Compound & Space group & Method & Result \\
\hline
Cl3 Mg1 Na1 & R3̄ & r2SCAN + spin-orbit coupling & valence spin splitting 0.00 meV; valence spin splitting coefficient α 0.00 eV Å; conduction spin splitting 0.00 meV; conduction spin splitting coefficient α 0.00 eV Å \\
(C8H14N2)Cl2 & P-1 & r2SCAN + spin-orbit coupling & valence spin splitting 0.00 meV; valence spin splitting coefficient α 0.00 eV Å; conduction spin splitting 0.00 meV; conduction spin splitting coefficient α 0.00 eV Å \\
C₁₁H₉N₅OS & P1̄ & r2SCAN + spin-orbit coupling & valence spin splitting 0.00 meV; valence spin splitting coefficient α 0.00 eV Å; conduction spin splitting 0.00 meV; conduction spin splitting coefficient α 0.00 eV Å \\
C₁₂H₁₆O₄ & P1̄ & r2SCAN + spin-orbit coupling & valence spin splitting 0.00 meV; valence spin splitting coefficient α 0.00 eV Å; conduction spin splitting 0.00 meV; conduction spin splitting coefficient α 0.00 eV Å \\
Ag1 Ca1 S3 Sc1 & Cmcm & r2SCAN + spin-orbit coupling & valence spin splitting 0.00 meV; valence spin splitting coefficient α 0.00 eV Å; conduction spin splitting 0.00 meV; conduction spin splitting coefficient α 0.00 eV Å \\
Cu2 Hg1 O4 & I4₁/a & r2SCAN + spin-orbit coupling & valence spin splitting 0.00 meV; valence spin splitting coefficient α 0.00 eV Å; conduction spin splitting 0.00 meV; conduction spin splitting coefficient α 0.00 eV Å \\
Au1 Rb3 S2 & R3̄c & r2SCAN + spin-orbit coupling & valence spin splitting 0.00 meV; valence spin splitting coefficient α 0.00 eV Å; conduction spin splitting 0.00 meV; conduction spin splitting coefficient α 0.00 eV Å \\
Ac2HfO2N2 & I4/mmm & r2SCAN + spin-orbit coupling & valence spin splitting 0.00 meV; valence spin splitting coefficient α 0.00 eV Å; conduction spin splitting 0.00 meV; conduction spin splitting coefficient α 0.00 eV Å \\
Na2UMo2O10 & P212121 & r2SCAN + spin-orbit coupling & valence spin splitting 0.00 meV \\
Cs2 O14 Te2 U3 & P1̄ & r2SCAN + spin-orbit coupling & valence spin splitting 0.00 meV; valence spin splitting coefficient α 0.00 eV Å; conduction spin splitting 0.00 meV; conduction spin splitting coefficient α 0.00 eV Å \\
spinel CdAl₂S₄ & - & r2SCAN + spin-orbit coupling & valence spin splitting 0.00 meV; valence spin splitting coefficient α 0.00 eV Å; conduction spin splitting 0.00 meV; conduction spin splitting coefficient α 0.00 eV Å \\
Cs2 F12 In3 K1 & R3̄m & r2SCAN + spin-orbit coupling & valence spin splitting 0.00 meV; valence spin splitting coefficient α 0.00 eV Å; conduction spin splitting 0.00 meV; conduction spin splitting coefficient α 0.00 eV Å \\
KCa2AcTe4 & P2/m & r2SCAN + spin-orbit coupling & valence spin splitting 0.00 meV; valence spin splitting coefficient α 0.00 eV Å; conduction spin splitting 0.00 meV; conduction spin splitting coefficient α 0.00 eV Å \\
Al1 Bi2 O6 Sc1 & P2₁/c & r2SCAN + spin-orbit coupling & valence spin splitting 0.00 meV; valence spin splitting coefficient α 0.00 eV Å; conduction spin splitting 0.00 meV; conduction spin splitting coefficient α 0.00 eV Å \\
Br6 Cl2 Hg1 Na6 & Fm3̄m & r2SCAN + spin-orbit coupling & valence spin splitting 0.00 meV; valence spin splitting coefficient α 0.00 eV Å; conduction spin splitting 0.00 meV; conduction spin splitting coefficient α 0.00 eV Å \\
C₄H₆Ag₂Mo₄N₆O₁₃ & P1̄ & r2SCAN + spin-orbit coupling & valence spin splitting 0.00 meV; valence spin splitting coefficient α 0.00 eV Å; conduction spin splitting 0.00 meV; conduction spin splitting coefficient α 0.00 eV Å \\
BeCN2 & Cm & r2SCAN + spin-orbit coupling & valence spin splitting 0.00 meV; conduction spin splitting 0.00 meV \\
Sr11InP9 & Iba2 & r2SCAN + spin-orbit coupling & valence spin splitting 0.00 meV; conduction spin splitting 0.00 meV \\
Ba1 Br1 N1 Sr1 & R3m & r2SCAN + spin-orbit coupling & valence spin splitting 48 meV; conduction spin splitting 0.00 meV \\
O8 P2 Rb1 Ta1 & C2/m & r2SCAN + spin-orbit coupling & valence spin splitting 0.00 meV; valence spin splitting coefficient α 0.00 eV Å; conduction spin splitting 0.00 meV; conduction spin splitting coefficient α 0.00 eV Å \\
Be3AlH9 & Cc & r2SCAN + spin-orbit coupling & valence spin splitting 0.00 meV; conduction spin splitting 0.00 meV \\
Mg1 O6 Te1 Zn2 & C2/c & r2SCAN + spin-orbit coupling & valence spin splitting 0.00 meV; valence spin splitting coefficient α 0.00 eV Å; conduction spin splitting 0.00 meV; conduction spin splitting coefficient α 0.00 eV Å \\
Mg1 Nb1 O6 V1 & P4₂nm & r2SCAN + spin-orbit coupling & valence spin splitting 0.00 meV; conduction spin splitting 0.00 meV \\
KLiThSe3 & Cmcm & r2SCAN + spin-orbit coupling & valence spin splitting 0.00 meV; valence spin splitting coefficient α 0.00 eV Å; conduction spin splitting 0.00 meV; conduction spin splitting coefficient α 0.00 eV Å \\